| Formula | System | Method | Remark | Largest eigenvalue of the on-site force-constant matrix (all other atoms held fixed) [eV/Å²] | Middle eigenvalue of the on-site force-constant matrix with all other atoms held fixed [eV/Å²] | Smallest eigenvalue of the on-site force-constant matrix with all other atoms held fixed [eV/Å²] |
|---|---|---|---|---|---|---|
| hexagonal gallium nitride | F interstitial neighboring Ga-site Si (F_{i}–Si_{Ga}), charge 0, Cs symmetry, atom: the defect's Si, with 1 F and 4 N as neighbours | r2SCAN | further local modes may be missing | 26.4 | 25.3 | 24.5 |